crystal; symmetry; system; functional; remark; calculated bandgap [eV]
NiFeOS; R3m, #160; -; DFT (LDA); doubtful; 0.0
Si2N2O; Cmc21; -2% uniaxial strain along [100]; GLLB-SC; -; 8.1